First-principles data

Calculations on a Bi substitutional on Al in indium aluminum arsenide (In$_3$AlAs$_4$) [P$\bar{4}$3m] (chemically ordered alloy) with r2SCAN+rVV10 yield a Bader charge of the Bi atom (defect charge +2) of 0.64 e, a Bader charge of the Bi atom (defect charge +1) of 0.69 e and a Bader charge of the Bi atom (defect charge 0) of 0.74 e.
With r2SCAN+rVV10, we obtain for a Bi_Cd center in wurtzite cadmium(II) selenide [P63mc] a Bader charge of the Bi atom (defect charge +1) of 1.14 e.
Calculations on the reaction Bi (adatom) + As (top layer) → Bi (top layer) + As (adatom) (incorporation of an adatom) on clean AlAs(110) (1.36 nm² cell) with r2SCAN+rVV10 yield a Bader charge of the Bi atom (as an adatom) of -0.16 e and a Bader charge of the Bi atom (in the top layer) of -0.31 e.
Calculations on a Bi_Ga center in GaAl3P4 [P-43m] (an ordered alloy) with DFT-r2SCAN yield a Bader charge of the Bi atom (defect charge +2) of 0.81 e, a Bader charge of the Bi atom (defect charge +1) of 0.83 e and a Bader charge of the Bi atom (defect charge 0) of 0.84 e.